First-principles data

At the r2SCAN level, a neutral Co vacancy in Ti2Co in I4/mcm (24-atom cell) shows a density of states within about 0.4 eV of the Fermi level of 1.323 states/eV per atom.
At the HSE06 level, an indium substitutional on aluminum ($\mathrm{In_{Al}}$) (13-fold site) in cubic Ti$_6$Pt$_7$Al$_{16}$ in Fm$\bar{3}$m (1 out of 16) shows a density of states within about 0.4 eV of the Fermi level of 0.230 states/eV per atom.
According to PBEsol, Ni3Ga in Pm-3m has a density of states within about 0.4 eV of the Fermi level of 1.032 states/eV per atom, a spin polarisation near the Fermi level of -25.69 % and a largest spin moment on one atom of 0.256 μB.
According to HSE06, a titanium substitutional on hafnium ($\mathrm{Ti_{Hf}}$) in monoclinic ScHf$_2$Co$_4$Si$_4$ in C2/m (1 out of 6) has a density of states within about 0.4 eV of the Fermi level of 0.384 states/eV per atom.
At the PBEsol level, a neutral arsenic vacancy ($\mathrm{V_{As}}$) (site 2 of 3) in tetragonal La$_2$RuPt$_3$As$_4$ in P$\bar{4}$m2 (30 atoms per supercell) shows a density of states within about 0.4 eV of the Fermi level of 0.600 states/eV per atom.
According to optB88-vdW, an arsenic substitutional on silicon ($\mathrm{As_{Si}}$) (site 3 of 5) in tetragonal ordered W$_{0.6}$Mo$_{0.4}$Si$_2$ in I4/mmm (10% As substitution) has a density of states within about 0.4 eV of the Fermi level of 0.202 states/eV per atom.
According to vdW-DF2, triclinic Sc$_6$P$_2$As$_3$Sb in P$\bar{1}$ has a density of states within about 0.4 eV of the Fermi level of 0.161 states/eV per atom.
According to optB86b-vdW, L12 TiCo3 in Pm-3m has a density of states within about 0.4 eV of the Fermi level of 1.255 states/eV per atom, a spin polarisation near the Fermi level of -49.55 % and a largest spin moment on one atom of 1.019 μB.
According to HSE12s, a neutral silver-on-zirconium antisite defect ($\mathrm{Ag_{Zr}}$) in tetragonal ZrPd$_5$Ag$_2$ in I4/mmm (32 atoms per supercell) has a density of states within about 0.4 eV of the Fermi level of 0.193 states/eV per atom.
At the HISS level, Zr substituting for Y in YScGa in P4/nmm (1 in 8) shows a density of states within about 0.4 eV of the Fermi level of 0.656 states/eV per atom.
According to PBEsol, orthorhombic Ba$_4$PdAg$_3$ in Pmm2 has a density of states within about 0.4 eV of the Fermi level of 0.687 states/eV per atom.
According to PBEsol, a neutral Ga interstitial in La2PtZn3Ga4 in P-4m2 (30-atom cell) has a density of states within about 0.4 eV of the Fermi level of 0.355 states/eV per atom.
According to optB88-vdW, orthorhombic Mg$_3$PdGa in Pmmn has a density of states within about 0.4 eV of the Fermi level of 0.361 states/eV per atom.
According to WC, a bismuth substitutional on copper ($\mathrm{Bi_{Cu}}$) (site 2 of 2) in tetragonal Cu$_3$SbSe$_4$ in I$\bar{4}$2m (1 out of 24) has a density of states within about 0.4 eV of the Fermi level of 0.396 states/eV per atom.
According to r2SCAN, rhombohedral Y$_8$BTe$_4$S$_3$ in R$\bar{3}$m has a density of states within about 0.4 eV of the Fermi level of 0.318 states/eV per atom.
According to r²SCAN+D3(BJ)-ATM, tetragonal Ti$_2$ZnGa in P4/mmm has a density of states within about 0.4 eV of the Fermi level of 0.781 states/eV per atom.
According to PBEsol, cubic Nb$_7$WCo$_{16}$ in P$\bar{4}$3m has a density of states within about 0.4 eV of the Fermi level of 1.531 states/eV per atom and a highest zone-centre vibration of the computed cell of 374.2 cm⁻¹.
According to WC, Cr substituting for Mn in beta-MnO2 in P42/mnm (1 in 8) has a density of states within about 0.4 eV of the Fermi level of 0.281 states/eV per atom, a spin polarisation near the Fermi level of -19.32 %, a net spin moment of the cell of 1.208 μB and a largest spin moment on one atom of 2.484 μB.
At the r2SCAN level, a tin substitutional on germanium ($\mathrm{Sn_{Ge}}$) (site 2 of 3) in trigonal IrGe$_4$ in P3$_1$21 (1 out of 24) shows a density of states within about 0.4 eV of the Fermi level of 0.209 states/eV per atom.
According to r²SCAN+D3(BJ), monoclinic Zr$_3$O$_2$Se$_3$Te in Cm has a density of states within about 0.4 eV of the Fermi level of 0.180 states/eV per atom.
At the PBEsol level, trigonal Zr$_3$NiCu$_2$Al$_3$ in P31m shows a density of states within about 0.4 eV of the Fermi level of 0.583 states/eV per atom.
According to AM05, a molybdenum substitutional on chromium ($\mathrm{Mo_{Cr}}$) in α-TiCr$_2$ (1 out of 16) has a density of states within about 0.4 eV of the Fermi level of 0.685 states/eV per atom.
According to optB88-vdW, orthorhombic Nb$_{12}$Al$_3$Sn in Pmmm has a density of states within about 0.4 eV of the Fermi level of 1.199 states/eV per atom.
According to optB88-vdW, a lanthanum substitutional on yttrium ($\mathrm{La_{Y}}$) in tetragonal Y$_2$RuAgC in P4/mmm (1 out of 12) has a density of states within about 0.4 eV of the Fermi level of 0.464 states/eV per atom.